an adlayer of tmeda on Ni/Si-terminated NiSi(010) (axes b < a < c) (1.73 nm² cell, tmeda: tetramethylethylenediamine) was studied in rev-vdW-DF2, where its work function at a coverage of 2.3 per nm² equals 2.65 eV and its mean Bader charge per adsorbate at 2.3 per nm² equals -0.06 e.
A defect pair of a vacancy on the Zn sublattice and H in an interstitial position in monoclinic GaInO4Zn [P2/m] (Ga and Zn ordered in rows, charge 0, spin 1/2, about C1 symmetry, nucleus: In with 6 O at 2.14 to 2.24 Å, 3.08 Å from the atom with the most spin) was studied in PBEsol on HSE06 geometries (remark: this charge is never the stable one), where its NQCC of ¹¹⁵In equals 179 MHz and its Voronoi spin population of the atom equals -0.002 electrons.
Within B3LYP-D4/C-PCM with no outer waters, the water-solvated anion C3H6NO2S⁻ (singlet, protonated at thiol S; ligand, in any protonation state: L-cysteinate) is found to have a highest harmonic frequency of 3554 cm^-1.
Within HSE06-D3(BJ)//r2SCAN+rVV10, the reaction O-H* + Si2Cl6 → O-SiCl3* + SiHCl3 on a-SiO2 (4.1 OH/nm²) (lateral cell area: 1.45 nm²) (remark: not checked against measurements; one patch of a glass that a learned potential made; the slab has a lower form) is found to have a ΔE_rxn (separated reactants → adsorbed products) of -2.16 eV, a reaction energy to the fully separated products, referenced to the separated reactants of -1.36 eV, a net reaction energy with reactants and products at infinite separation and the surface annealed of -1.52 eV and a product desorption energy of 0.79 eV.
Within transition-state theory on r2SCAN+rVV10, MoOF4 adsorbed on a full inhibitor layer of bis(dimethylamino)dimethylsilane (bound by SiMe2(NMe2)2 → SiC4H12N* + C2H6N*; 1.3 per nm²) on clean W(110) (lateral cell area: 1.48 nm²) (remark: not checked against measurements; with estimated vibrations) is found to have an activation energy for molecular desorption from the Arrhenius equation at 400 °C of 1.62 eV, a log10 of the pre-exponential for desorption of the adsorbed molecule without reaction, in s⁻¹, at 400 °C of 17.7, a log10[k_des,mol (s⁻¹)] at 250 °C of 2.0, a log10[k_des,mol (s⁻¹)] at 400 °C of 5.6 and a log10[k_des,mol (s⁻¹)] at 550 °C of 7.7.
Within one-shot HSE06 on r2SCAN+rVV10 orbitals and geometries, a freestanding (010)-oriented HfO2 thin film 6 cation layers thick, cut from the ferroelectric orthorhombic Pca2_1 phase (bulk P along [001], NH-substituted surfaces (1 O replaced per 26 Å² on each)) (remark: this method missed its lab check; sensitive to the arrangement of H; the k-mesh can miss a band edge) is found to have an ionization energy (IE) from the bulk VBM to the mean vacuum level of the two faces of 7.77 eV.
Within r2SCAN+rVV10, V- and N-doped o-Hf0.5Zr0.5O2 (Pca2₁), V on 12.5% of cation sites and N on 6.25% of anion sites (σ = 0, single SQS configuration, Hf14Zr14V4O60N4) is found to have a mean Bader charge on V atoms of 2.19 e, a mean Bader charge on Hf atoms of 2.72 e, a mean Bader charge on Zr atoms of 2.68 e, a mean Bader charge on O atoms of -1.33 e and a mean Bader charge on N atoms of -1.20 e.
The reaction [C2H5S]* + Ru(EtCp)2 → EtCp* + [C2H5S]Ru(EtCp) (Ru(EtCp)2 = bis(ethylcyclopentadienyl)ruthenium) at a full inhibitor layer of ethanethiol (bound by EtSH → C2H5S* + ½ H2; 6.1 per nm²), less one molecule per cell, on clean Cu(111) (lateral cell area: 1.48 nm²) was studied in r2SCAN+rVV10 (remark: not checked against measurements), where its reaction energy to the fully separated products, referenced to the separated reactants equals 2.76 eV.
A C atom (in C9H24HfN3; bonded to 3 H, C and Hf) of the adsorbed product of the step Hf(NEtMe)4 → Hf(NEtMe)3* + NEtMe* on bare (0001) β-Si3N4 (adsorbed at an areal density of 0.67/nm²) was studied in r2SCAN ΔSCF on r2SCAN+rVV10 geometries (remark: not checked against measurements; the surface is metastable, as it has a lower form; the product may have lower forms), where its C 1s photoelectron peak shift on the binding-energy scale, taking C bonded to 3 H and one C in vapor-phase TEMAH as zero equals 1.52 eV, its initial-state part of the C 1s shift (relative to C bonded to 3 H and C in gaseous Hf(NEtMe)4) equals 2.92 eV and its final-state (screening) part of the C 1s shift (relative to C bonded to 3 H and C in gaseous Hf(NEtMe)4) equals -1.40 eV.
Within r2SCAN+rVV10, 1T-HfS2 monolayer, free-standing, with one top-side S point vacancy and one Li atom (adatom arriving from the upper side, at its relaxed position) is found to have a net atomic charge of Li from Bader analysis of 0.90 e, a closest Li–S distance of 2.42 Å and a closest Li–Hf distance of 3.25 Å.
Within r2SCAN+rVV10, the reaction O-H* + SiMe3(NMe2) → O-SiMe3* + HNMe2 (first ligand exchange) on 4H-SiC(0001), with one OH on each top Si atom (0.98 nm² cell) (remark: on the hexagonally stacked one of this polytype's two terraces) is found to have a net Bader charge of the reacting O atom at the saddle point of -1.66 e, a net Bader charge of the reacting H atom at the saddle point of 0.45 e, a net Bader charge of the reacting Si atom at the saddle point of 2.98 e and a net Bader charge of the reacting N atom at the saddle point of -1.16 e.
the gas-phase ion-pair formation e⁻ + InMe3(CO) → InMe2(CO)⁺ + CH3⁻ + e⁻ was studied in ωB97M-V//ωB97X-D3(BJ) (remark: not checked against measurements), where its thermochemical onset at 0 K equals 8.31 eV.
Within scalar-relativistic Hartree-Fock, an isolated pair of neutral S and Pt atoms (lowest electronic state found, relative to the separate atoms) (remark: not checked against measurements) is found to have an interaction energy at a separation of 0.3 Å of 7323.2 eV, an interaction energy at a separation of 0.35 Å of 4916.7 eV, an interaction energy at a separation of 0.4 Å of 3411.2 eV, an interaction energy at a separation of 0.45 Å of 2412.4 eV, an interaction energy at a separation of 0.5 Å of 1740.5 eV and an interaction energy at a separation of 0.6 Å of 966.6 eV.
Within LDA, the polar Pca2₁ phase of Hf0.5Zr0.5O2 with 12.5 cat.% Ga and compensating vacancies on 3.12% of O sites (cell relaxed to zero stress, single Hf14Zr14Ga4O62 SQS, all units switched together through Pbcm, oxygen penetrating the cation planes) (remark: the same calculation in r2SCAN+rVV10 missed its lab check; includes an atom's hop to another site; real films switch at far lower fields) is found to have an intrinsic switching field from the maximum slope of the energy path, forward of 16.6 MV/cm and an intrinsic E_c from the steepest slope of the path (backward) of 13.9 MV/cm.
Within TASK, a stack of amorphous La2O3 on amorphous SiO2 (interface 1) (remark: one small model of the interface; the same calculation in HSE06 missed its lab check) is found to have a valence band offset, VBM of amorphous La2O3 minus VBM of amorphous SiO2 of 2.11 eV and a ΔE_C = E_C(a-SiO2) − E_C(a-La2O3) of 1.53 eV.
Within HSE06 on r2SCAN geometries, an O atom (bonded to 2 In and 1 Ga at 1.85 to 2.45 Å) in amorphous phase of In-Ga-Zn-O with 3:1:2 cation stoichiometry (defect-free, melt-quenched sample 2) (remark: such values missed their lab check; a learned potential made the glass) is found to have a NQCC C_Q for ¹⁷O of -3.33 MHz.
Within HSE06, a Ge dangling bond (backed by three Ge) near the interface of GeO2 on Ge(001) (0.9 Å into the Ge from interface 1, total charge 0, reaction: Ge-H + H′2 → Ge-H′ + HH′) (remark: one path at one site in one model; not checked against measurements) is found to have an E(initial) w.r.t. isolated passivated site (q = 0) + gas-phase H2 of 0.24 eV, a saddle-point energy measured from the neutral passivated site and a gas-phase H2 molecule at infinite separation of 3.14 eV and an energy of the final configuration relative to an isolated uncharged passivated centre and one H2 molecule in vacuum of 0.18 eV.
an isolated pair of neutral Na and Cl atoms (lowest electronic state found, the interaction energy over the bare nuclei's repulsion) was studied in scalar-relativistic r2SCAN (remark: not checked against measurements), where its screening function φ(0.125 Å) equals 0.445, its screening function φ(0.15 Å) equals 0.393, its screening function φ(0.2 Å) equals 0.307, its screening function φ(0.25 Å) equals 0.241, its screening function φ(0.3 Å) equals 0.193 and its screening function φ(0.35 Å) equals 0.159.
Within B3LYP-D4/C-PCM with no outer waters, [Ta(C5H7O2)(OH)4] (solvent: water) (octahedral, singlet, ligand bound by 2 carbonyl O; ligand, in any protonation state: acetylacetonate) is found to have a highest harmonic frequency of 3832 cm^-1.
Within RPBE, H in an interstitial position in hexagonal Co [P63/mmc] (ferromagnetic phase, H at its ground-state site, 6 Co in its first shell, H2 gas as the hydrogen source) is found to have a solution energy without ZPE correction of 0.22 eV and a ZPE-corrected solution energy of 0.25 eV.
Cleavage along a (111) plane doped with Hf at Al sites in cubic Al [Fm-3m] (Hf coverage 3.63 atoms nm⁻² or 1 per 4 primitive 1×1 cells, no net cell charge, cleavage through a 2.30 Å interlayer gap) was studied in r²SCAN, where its traction at a rigid opening displacement of 0.25 Å equals 11.4 GPa, its traction at a rigid opening displacement of 0.45 Å equals 14.5 GPa, its traction at a rigid opening displacement of 0.52 Å equals 14.6 GPa, its traction at a rigid opening displacement of 0.65 Å equals 14.2 GPa, its traction at a rigid opening displacement of 0.9 Å equals 11.9 GPa and its traction at a rigid opening displacement of 1.4 Å equals 7.38 GPa.
Within LAK on r2SCAN geometries, an O atom (bonded to 1 In, 2 Ga and 1 Zn; 2.89 Å from the defect) at an O vacancy holding one H (charge -1; as H on metal; the missing O was bonded to 2 In and 2 Ga; nearest metals In at 2.0 Å, In at 2.3 Å, Ga at 2.3 Å, Ga at 2.3 Å and In at 2.9 Å) in amorphous phase of In-Ga-Zn-O with 3:2:1 cation stoichiometry (remark: such values missed their lab check; a learned potential made the glass; it may ionize in a larger cell; metals trap two of the electrons, and in HSE06 such forms are almost never as stable as charge +1) is found to have a NQCC C_Q for ¹⁷O of 2.92 MHz.
3R-stacked bilayer WSe2 (AbA BcB) (P = 1 GPa along the layer normal, ABC notation starting at the bottom, uppercase for anion sites) was studied in rev-vdW-DF2 with spin-orbit coupling (remark: not checked against measurements), where its VBM at K relative to the vacuum level above equals -5.089 eV, its fraction of the VBM probability density in layer 1 from the bottom equals 1 %, its fraction of the VBM probability density in layer 2 from the bottom equals 99 %, its CB edge position (0.56 of the way from the zone centre to K) vs. top vacuum level equals -4.024 eV, its CBM weight on layer 1 from the bottom equals 62 % and its CBM weight on layer 2 from the bottom equals 38 %.
An O atom (bonded to 2 Ga and 1 Zn; 2.74 Å from the defect) at an O vacancy holding two H (charge +2; as one H on metal and a hydroxyl; the missing O was bonded to 2 Ga and 2 Zn; nearest metals Ga at 1.8 Å, Zn at 2.6 Å, Zn at 2.9 Å, Ga at 3.0 Å and Zn at 3.1 Å) in amorphous Ga-Zn oxide (Ga:Zn = 1:1) was studied in HSE06 on r2SCAN geometries (remark: such values missed their lab check; a learned potential made the glass), where its NQCC C_Q for ¹⁷O equals 6.02 MHz.
polar o-Hf0.5Zr0.5O2 with 6.25% of the cations replaced by Te (no applied stress, random alloy modelled by one Hf15Zr15Te2O64 SQS, single-domain, axis convention: 1 the longest axis, 3 parallel to P on the fluorite-referenced branch) was studied in HSE06 (remark: not checked against measurements), where its piezoelectric stress constant e33 equals -0.96 C/m², its piezoelectric stress constant e31 equals -1.87 C/m², its piezoelectric stress constant e32 equals -1.29 C/m², its piezoelectric stress constant e15 equals -0.34 C/m² and its piezoelectric stress constant e24 equals 0.57 C/m².
perovskite CaTiO3 with 1 V_Ca + 1 V_O per 8 f.u. (lowest-energy configuration found, zero stress, space group P1, pseudocubic axes a ≤ b ≤ c, single-domain response at 0 K and constant strain) was studied in PBEsol (remark: the same calculation in r2SCAN+rVV10 missed its lab check; functionals disagree over twofold along one direction; functionals give different space groups; the cell is polar, so this may be a frozen ferroelectric's response; r2SCAN+rVV10 overestimates undoped CaTiO3's permittivity), where its orientationally averaged static dielectric constant equals 73.5, its static dielectric constant along a equals 74.3, its static κ along the b axis equals 46.6 and its static ε_r along c equals 99.7.
Within r²SCAN, fluorite CoSi2(110) with one adsorbed H atom per cell (120 Å² surface cell) (remark: the bare face reconstructs in this cell) is found to have a mean Co-H bond length at the interface with the substrate, added-atom bonds only of 1.63 Å and a mean Si-H bond length at the interface with the substrate, added-atom bonds only of 1.66 Å.
an isolated pair of neutral B and Cs atoms (lowest electronic state found, relative to the separate atoms) was studied in scalar-relativistic r2SCAN (remark: not checked against measurements), where its interaction energy at a separation of 2 Å equals 0.351 eV, its interaction energy at a separation of 2.2 Å equals -0.593 eV and its interaction energy at a separation of 2.4 Å equals -1.064 eV.
A free-standing 1.65 nm diameter [110] nanowire of MoSi2 [I4/mmm] (72 atoms per repeat, as Mo24Si48, 300 K, current along the wire) was studied in r²SCAN (remark: not checked against measurements; the k-mesh may miscount a channel), where its ballistic conductance at -0.2 eV relative to the Fermi level equals 5.87 G₀, its ballistic conductance at -0.1 eV relative to the Fermi level equals 4.84 G₀, its ballistic conductance at +0.1 eV relative to the Fermi level equals 4.32 G₀ and its ballistic conductance at +0.2 eV relative to the Fermi level equals 6.15 G₀.
A C atom (in C2H6N; bonded to 3 H and N; one of 2 alike) of reacted Ta(NMe2)5 (split into C8H24N4Ta (on Mo) and C2H6N (on Mo)) on clean Mo(110) (adsorbed at an areal density of 0.89/nm²) was studied in PBEsol ΔSCF on r2SCAN+rVV10 geometries (remark: its lab check passed, but had no case like this; other products may be lower), where its C 1s XPS peak position on a Fermi-referenced binding-energy scale calibrated with one measured line equals 285.34 eV.
Within ωB97X-D3(BJ), gaseous c-C2H4O⁺ (doublet, cation of: ethylene oxide) is found to have a zero point energy (ZPE) of 1.494 eV, a lowest harmonic wavenumber ν̃_min of 564 cm^-1 and a highest harmonic frequency of 3202 cm^-1.
Within PBE0-D3(BJ) on r2SCAN+rVV10 geometries, one Xe atom in a-SiN:H with 20 at.% H (Si44N62H26 model) (at the diffusion-path bottleneck for a single cell, surrounding ring of 7 Si and 7 N, nearest atom of the undisturbed glass 1.38 Å from the centre, closest gas–glass pair Xe–H at 2.28 Å) (remark: not checked against measurements; the glass is a bond-switching model; bonds of the glass change; counted from a lower form of the glass) is found to have a diffusion activation energy E_D (maximum along the most favourable pathway through the glass, measured from the most stable site) of 5.26 eV.